Ba3IrIn (Pnma)
functional: r²SCAN
net magnetic moment μ: 0.00 μB per atom

Hg2GeTe4 (I-4, no. 82)
functional: r2SCANh
atomic volume: 33.4 Å3/atom

rock-salt TiC (Fm-3m, no. 225), (100) facet
functional: RPBE
remark: on (100), next to C and Ti
DFT-RPBE H2 dissociation barrier starting from the gas-phase molecule: 0.91 eV
RPBE transition-state energy for H2 dissociation: 0.91 eV
RPBE dissociative adsorption energy of H2 (adjacent fragments): 0.89 eV

MgTe (Fm-3m)
functional: r2SCAN+rVV10
B0: 52 GPa

Cs2NbF6 (P-3m1)
functional: r²SCAN
ΔHf: -3.28 eV/atom

ReGaGe (I4mm, no. 107), (101) facet
functional: r²SCAN
surface energy σ: 2.03 J/m2

ordered Mg0.5Cd0.5SiP2 (I-4, no. 82), rhodium on the silicon site (RhSi)
functional: the study of a defect (r2SCAN, against HSE06's band edges)
defect formation energy E_f (EF at midgap, most favorable chemical potentials): 2.77 eV
mid-gap defect formation energy minimised over sites and allowed chemical potentials: 2.77 eV

BaYCuSe3 (Cmcm, no. 63)
functional: HSE06
calculated minimum direct band gap: 2.08 eV
calculated fundamental gap including spin–orbit effects: 1.68 eV